DFT results

Crystal & Symmetry & System & Theory & Remark & Result & experiment \\
\hline
SnPbSi$_{2}$O$_{8}$ & Cmm2, no. 35 & - & HSE06 & without LO-TO splitting & highest Γ-point phonon frequency 858 1/cm & - \\
ordered Zn$_{0.5}$Hg$_{0.5}$S & P3m1, no. 156 & - & r²SCAN & - & electron effective mass m* 0.10 m_0 & - \\
TaRe$_{3}$S$_{4}$Se$_{4}$ & P3m1, no. 156 & - & HSE06+D3(BJ) & doubtful & ΔE$_{f}$ -0.48 eV atom⁻¹ & - \\
BaPt$_{2}$Ga$_{2}$ & I4/mmm, no. 139 & - & r²SCAN & - & resistivity ρ at 300 K 24.2 μΩ cm & - \\
Cu$_{2}$CdTiS$_{2}$Se$_{2}$ & Fmm2, no. 42 & - & r²SCAN & - & volume per atom 21.6 A^3/atom & - \\
NaKH2 & R3m & - & LDA & doubtful: the cell is unstable against strain in DFT & elastic stiffness c11 35.40 GPa; elastic stiffness c12 13.82 GPa; elastic stiffness c13 3.24 GPa; elastic stiffness c33 68.37 GPa; elastic stiffness c44 -6.37 GPa & - \\
InSb$_{2}$Te & P$\bar{1}$, no. 2 & -1.5% (010) biaxial strain, out-of-plane dimension fixed & PBEsol & - & strain energy 4.555 meV per atom; mean biaxial stress (tension positive) -1.728 GPa & - \\
YAg & Cmcm, no. 63 & - & optB88-vdW & - & calculated energy gap 0.00 eV & YAg (B2 (CsCl type), Pm-3m): band gap = 0 eV (a metal, no gap) \\
Co$_{3}$PtGeSi$_{3}$ & R3, no. 146 & - & PET-OMat-S (machine-learned potential) & - & lowest ω$_{opt}$(Γ) (< 0 if imaginary) 91.00 1/cm & - \\
BSi$_{2}$As & I$\bar{4}$2d, no. 122 & +1% biaxial strain parallel to (100) & r2SCAN+SOC & - & strain energy 2.348 meV per atom; mean biaxial stress (tension positive) 2.285 GPa & - \\
CdZn2Se3 & P31m & on the lattice of CdZn2S3 & HSEsol & - & calculated direct band gap 2.347 eV & - \\
BaBiAsO6 & P312 & - & PBEsol & - & volume per atom 15.4 A^3/atom & - \\
ordered Ba$_{0.5}$Sr$_{0.5}$YSe$_{3}$ & Cm, no. 8 & - & HSE12+SOC & - & calculated energy gap 3.12 eV & - \\
Zr2Pt2GeC & R3m & - & B3PW91 & - & calculated energy gap 1.17 eV & - \\
Ta$_{3}$Ni & P4/mmm, no. 123 & - & PBEsol & - & volume per atom 15.9 A^3/atom & - \\
delafossite YCuO2 & R-3m & -1% uniaxial strain along [11-20] & optB88-vdW & - & calculated direct band gap 2.844 eV & - \\
ordered Mg$_{0.5}$Zn$_{1.5}$Pd & P6/mmm, no. 191 & - & HSE06 & - & volume per atom 16.4 A^3/atom & - \\
Rb$_{2}$SeCl$_{4}$IBr & I4mm, no. 107 & +2.25% shear, axes [100] and [001] & r²SCAN & - & average ε$_{∞}$ 3.833; static refractive index n(0) averaged over directions 1.958 & - \\
Cd4Zn3S6Se & R3m & at 2 GPa & r2SCAN0 & - & volume per atom 22.5 A^3/atom & - \\
Mo$_{3}$S$_{4}$Se$_{2}$ & P3m1, no. 156 & keeping the Zr$_{3}$S$_{4}$Se$_{2}$ lattice & MS-PBEl & - & density of electronic states g(E) within roughly 0.2 eV on either side of the Fermi level 0.636 states/eV per atom; spin polarization near the Fermi level 99.99 %; largest atomic spin magnetic moment 1.934 μB & - \\
AgIBr$_{6}$ & Fm$\bar{3}$m, no. 225 & - & r²SCAN & - & ΔE$_{f}$ -0.15 eV atom⁻¹ & - \\
Zn3TeS2 & I212121 & - & HSE06 & - & ΔE$_{f}$ -0.62 eV atom⁻¹ & - \\
VWGe$_{4}$ & C2/m, no. 12 & - & HISS & - & volume per atom 14.3 A^3/atom & - \\
Ba$_{2}$N$_{2}$F & C2/c, no. 15 & +2% (001) biaxial strain, out-of-plane dimension fixed & PBEsol & - & lowest ω$_{opt}$(Γ) (< 0 if imaginary) 53.48 1/cm & - \\
MgPtPd$_{2}$ & P4/mmm, no. 123 & - & SOGGA11 & - & ρλ perpendicular to the c-axis 7.641 10⁻¹⁶ Ω m²; ρ$_{0λ}$ along c 6.372 10⁻¹⁶ Ω m²; Poisson's ratio (Voigt–Reuss–Hill average) 0.335; longitudinal wave velocity of the polycrystalline aggregate 4.301 km/s; isotropic aggregate V$_{S}$ 2.143 km/s; elastic Debye temperature θ$_{D}$ 287.4 K & - \\
TiMoGe & Pmm2, no. 25 & keeping the TiNbGe lattice & HISS & - & calculated energy gap 0.00 eV & - \\
PtB (platinum monoboride) & Pnma, no. 62 & - & r²SCAN & - & density of electronic states g(E) within roughly 0.2 eV on either side of the Fermi level 0.164 states/eV per atom & - \\
MnNi$_{3}$Ga$_{2}$ & P$\bar{3}$m1, no. 164 & +0.75% biaxial strain parallel to (0001) & HSEsol & - & total magnetic moment per atom 0.97 μB per atom & - \\
Y$_{3}$Hg$_{2}$In & P4/mmm, no. 123 & - & PET-OMat-S (machine-learned potential) & - & volume per atom 26.1 A^3/atom & - \\
Ga$_{5}$AlP$_{4}$Sb$_{2}$ & Pmm2, no. 25 & +1.5% (001) biaxial strain, out-of-plane dimension fixed & r²SCAN & - & lowest ω$_{opt}$(Γ) (< 0 if imaginary) 54.98 1/cm & - \\
Fr2Li3Br5 & C2/m & - & PET-MAD-S 1.6+D3(BJ) (machine-learned potential) & - & ΔE$_{f}$ -1.96 eV atom⁻¹ & - \\
BaSrCuAs$_{2}$ & Cmc2$_{1}$, no. 36 & - & PET-MAD-S 1.6 (machine-learned potential) & doubtful: it relaxed to a cell whose proportions differ from the given one's by over 8% & volume per atom 29.1 A^3/atom & - \\